Simulation summary

DFT-r2SCAN run on Cu2ZnSiTe3S in Cm, no. 8 (remark: signs depend on the cell's orientation) finished: piezoelectric strain coefficient (d11) = -0.6 pC/N, piezoelectric strain coefficient (d12) = 0.4 pC/N, piezoelectric strain coefficient (d13) = 0.6 pC/N, piezoelectric strain coefficient (d15) = 2.0 pC/N, piezoelectric strain coefficient (d24) = -1.2 pC/N, piezoelectric strain coefficient (d26) = 1.0 pC/N
r2SCAN+rVV10 run on Bi3InSn2Se8 in C2/m, no. 12, 300 K finished: median speed (heat carriers along the worst direction) = 0.84 km/s, median lifetime (heat carriers along the worst direction) = 18 ps